Computed values

formula & space group & case & functional & closest cerium–nitrogen distance, charge state +1 [Å] & displacement of Ce from the lattice site in charge state +1 [Å] & closest cerium–nitrogen distance, charge state 0 [Å] & displacement of Ce from the lattice site in charge state 0 [Å] & closest cerium–nitrogen distance, charge state -1 [Å] & displacement of Ce from the lattice site in charge state -1 [Å] \\
\hline
beta-Si3N4 & #176 & Ce at the Si position (Ce_Si) & r2SCAN & 2.14 & 2.10 & 2.11 & 0.19 & 2.17 & 0.18 \\